Compound & Symmetry & Case & Method & Remark & Fraction of the ballistic conductance carried by layer 18 from the top (Si) [%] & Fraction of the ballistic conductance carried by layer 19 from the top (Si) [%] & Fraction of the ballistic conductance carried by layer 20 from the top (Co) [%] & Fraction of the ballistic conductance carried by layer 21 from the top (Si) [%] & Fraction of the ballistic conductance carried by layer 22 from the top (Si) [%] & Fraction of the ballistic conductance carried by layer 23 from the top (Co) [%] \\
\hline
CoSi₂ (cobalt silicide) & Fm3̄m, no. 225 & substrate-free layer, 3.07 nm thick, parallel to the (111) plane, 30 atomic planes, both surfaces ending in Si 0.77 Å above the adjacent Co plane as cut, ordered N overlayer adsorbed on the upper surface at 8.2 atoms nm⁻², current in the [101̄] direction at 300 K, from atomic-sphere projections & r2SCAN & the adsorbed layer is unstable against desorbing as molecules & 1.0 & 1.0 & 7.5 & 1.0 & 0.9 & 7.9 \\